Calculated properties

CoNiVSi3 (space group I2_12_12_1); AM05; Co2VSi3–Ni2VSi3 mixing energy (P-4m2 endmembers as reference) -41.17 meV/atom
NaAg3HfSe4 (space group P-43m); PBEsol; effective mass of electrons 0.24 m₀
Mg3Cu2In (space group P4/mmm); r²SCAN; phonon resistivity ρ_ph perpendicular to c at room temperature 5.434 μΩ-cm; ρ_ph(300 K) along c 7.125 μΩ-cm; λ 0.323; electron MFP at room temperature 17.24 nm
Cu2ZnSnSe3Te (space group Cm), under biaxial strain of -1.2% in the (001) plane; r²SCAN; lowest Γ-point phonon frequency excluding acoustic modes (imaginary reported as negative) 56.10 1/cm
RuPtO4 (space group Cmmm); PBEsol+DMFT; largest persistent d-electron local moment in the paramagnet 1.295 Bohr magnetons; largest equal-time local magnetic moment of any d shell 1.862 Bohr magnetons
TiGe2C3 (space group P6_3mc); PBEsol (remark: without LO-TO splitting); ω_max(Γ) 755 1/cm
AgSb3O6 (space group P2/m), at the lattice parameters of AgBi3O6; PBEsol (remark: without LO-TO splitting); ω_max(Γ) 524 1/cm
ferroelectric LN, at p = 12 GPa; revPBE0; theoretical bandgap 6.0 eV; vs experiment: LiNbO3 (R3c) at ambient pressure: band gap = 4.0 eV (approximate value)